First-principles data

Within PBEsol, Pt<sub>2</sub>Ni<sub>2</sub>GeSi<sub>3</sub> (Pm) (-2.4% isotropic strain within the (010) plane) is found to have a density of states within about 0.2 eV of the Fermi level of 0.256 states/eV per atom, an energy relative to the unstrained cell of 10.99 meV/atom and a mean in-plane stress, positive in tension of -5.400 GPa.